First-principles data

## HfC in Fm-3m, Fe solute, chemical potentials bounded by the elemental phases or spontaneous vacancy formation, competing compounds not considered
optB86b-vdW on r²SCAN geometries results
remark: the same calculation in r2SCAN missed its lab check
equilibrium activation energy of diffusion by C vacancies, from its most stable site (Hf-rich): 2.31 eV
equilibrium activation energy of diffusion by C vacancies, from its most stable site (C-rich): 6.56 eV

## Sc2O3 in the amorphous state, one Ar atom, deepest energy well in a single cell, centered 2.34 Å from the closest atom of the undisturbed matrix, with a closest contact of 2.56 Å between Ar and Sc
r²SCAN+rVV10 results
remark: not checked against measurements; a learned potential made the glass
solution energy (from the free gas, negative if bound): 1.51 eV
zero-point correction to the solution energy: 0.04 eV

## 2H-AlN, Ca incorporated on the Al sublattice next to Zr incorporated on the Al sublattice, minimum-energy configuration at every charge state
HSE06 results
remark: not checked against measurements
relaxation volume (charge 0): 20.4 Å³
slope of the formation energy with tensile biaxial strain in the (001) plane (charge 0): -514 meV/%
slope of the formation energy with tensile strain under uniaxial stress along [100] (charge 0): -182 meV/%

## the reaction Ir(MeCp)(cod)* + O* → Ir(cod)* + cyclo[C(CH3)(O)CHCHCHCH]* on Ir(111) precovered with 7.4 O per nm², 1.61 nm² cell, cod: 1,5-cyclooctadiene
harmonic transition-state theory on r²SCAN+rVV10//rev-vdW-DF2 results
remark: the same calculation in rev-vdW-DF2 missed its lab check on clean surfaces' barriers; includes a transfer of charge that depends on the cell, and is probably overstated; the barrier may be too high, as the path starts above the reactants' lowest state; the path may rise further; only an estimate, as no saddle converged; may be too fast, as any rise to the separated fragments isn't counted
log10 of the forward rate constant in s⁻¹ (200 °C, per site at unit coverages): -16.4
log10 of the forward rate constant in s⁻¹ (300 °C, per site at unit coverages): -11.3
log10 of the forward rate constant in s⁻¹ (400 °C, per site at unit coverages): -7.6

## amorphous oxide with a metal composition of In:Ga:Zn = 1:1:2, O atom (of a hydroxyl; neighbours Zn at 1.97 Å (which has 4 O), Zn at 2.00 Å (4 O), Zn at 2.38 Å (4 O); H at 0.982 Å; 0.98 Å from the defect) at interstitial H (charge +1; as a hydroxyl; nearest metals Zn at 2.3 Å, Zn at 2.4 Å, Ga at 2.8 Å, Zn at 3.1 Å and Ga at 3.2 Å)
r²SCAN ΔSCF results
remark: a learned potential made the glass; without the cell's charged background, about 0.2 eV higher per unit of positive charge
core-level O 1s binding-energy shift (relative to its element's mean in the defect-free film): 1.07 eV

## extra H atom at an interstitial site near the amorphous La2O3/amorphous SiO2 interface, within amorphous SiO2, 2.4 Å off interface 1, attached to 1 O in charge state q = +1, to 1 Si in charge state q = -1
HSE06 results
remark: one site in one model
net spin moment (charge state 0): 1 μB
length of the H atom's shortest bond, to La (charge state 0): 2.796 Å
intrinsic atomic orbital (IAO) charge of the H atom (charge state 0): 0.06 e
largest Hirshfeld spin of one atom, on H (charge state 0): 0.74 μB

## lone Ni adatom at a square-microfaceted A step on Rh(111)
transition-state theory on PBEsol results
remark: the same calculation in r2SCAN+rVV10 missed its lab check on barriers
rate per path of hopping on the terrace (25 °C): 7.6e+09 s⁻¹
rate per path of hopping on the terrace (100 °C): 2.4e+10 s⁻¹
rate per path of hopping on the terrace (250 °C): 9.2e+10 s⁻¹

## initially bare monoclinic WO3(001), after replacing 2.8 O per nm² by S, 1.08 nm² cell
r²SCAN+rVV10 results
highest occupied level of the slab's upper half (relative to vacuum): -7.50 eV
lowest unoccupied level of the slab's upper half (relative to vacuum): -6.23 eV

## pristine monoclinic ZrO2(-111), Cl atom (bonded to Si; 1.9 Å above the adsorbate-free surface's top heavy atom) of intact adsorbed SiCl4, θ = 0.75 nm⁻²
r²SCAN+rVV10 results
remark: at best metastable, as a reacted form is lower
bond length Cl-Si: 2.12 Å

## adsorbed TaF4 on Al-terminated Al3Ta(110) carrying 2.9 pre-adsorbed I per nm², supercell area of 1.4 nm²
rev-vdW-DF2 results
remark: this method missed its lab check on clean surfaces
adsorption energy (negative if bound): -3.13 eV
change in adsorption energy from the clean surface (positive if weaker): -0.04 eV

## SiO2-on-Si3N4 structure, Si atom (bonded to 4 N at 1.67 to 1.90 Å; 3.3 Å from the defect's centre; 2.4 Å into the amorphous Si3N4 from the interface) at a Si dangling bond (backed by three N) with Al in place of the Si (charge +2; 1.4 Å into the amorphous Si3N4 from the interface) in a stack
HSE06 ΔSCF results
remark: atoms' shifts narrowly missed their lab check; one small model of the interface; atoms move off their sites; the frozen core made Si's shifts 12% too large in test molecules
core-level Si 2p binding-energy shift (relative to the same atom without the defect): 1.40 eV

## gaseous SeOF2, name: difluorooxoselenium
binary-encounter-Bethe (BEB) theory on G0W0 levels//ωB97X-D3(BJ) results
remark: not checked against measurements
electron energy at the peak of the ionization cross section: 102 eV

## 4H-SiC, Mg incorporated on the Si sublattice next to O incorporated on the C sublattice, 4H polytype, charge +1, spin 1/2, on the hexagonal site of C and the quasi-cubic site of Si, about C1 symmetry, nucleus: Si with 4 C at 1.85 to 1.89 Å, 1.85 Å from the atom with the most spin, the higher in isotropic coupling's size of 2 such
HSE06 results
remark: the isotropic part lacks core polarization
isotropic ²⁹Si hyperfine coupling a: 28.9 MHz
axial ²⁹Si hyperfine coupling b (A∥ = a + 2b): -0.82 MHz

## HfZrO4 in Pc, N on O's site next to Si on Hf's site, polar orthorhombic phase, Hf and Zr in alternate (001) planes, charge 0, spin 1/2, on the O site with 2 Hf and 1 Zr at a mean 2.11 Å, about C1 symmetry, nucleus: O with 2 Zr at 2.11 to 2.34 Å and 2 Hf at 2.15 to 2.22 Å, 2.9 Å from the atom with the most spin
r²SCAN on HSE06 geometries results
remark: this charge is never the stable one
quadrupole coupling eQVzz/h of ¹⁷O: -1.58 MHz
net spin on the atom (in its Voronoi cell): 0.017 electrons

## m-HfO2, F incorporated on the O sublattice next to In incorporated on the Hf sublattice, O site in a shell of 3 Hf, mean radius 2.08 Å, charge states -1 and -2 with net moments of 1 μB and 0 μB respectively
HISS results
remark: one charge is never the lowest (negative U); it has rearranged away from the named sites; such values missed their lab check
vertical photoionization energy (electron release from charge -2): 3.65 eV

## (101) face of alpha-cristobalite SiO2 carrying 4.9 hydroxyls per square nanometre as single silanols, surface O atom (bonded to Si, and to Al of the adsorbate; 0.3 Å below the adsorbate-free surface's top heavy atom) beside the adsorbed product of the step O-AlMe2* + N2O → O-AlMe(OMe)* + N2 (earlier: AlMe3 monomer binds at O-H and loses Me as CH4), θ = 0.61 nm⁻²
r²SCAN on r²SCAN+rVV10 geometries results
remark: the product may have lower forms
Bader charge of O (ground state): -1.62 e
Bader charge of O (with the core hole, counting its charge): -0.89 e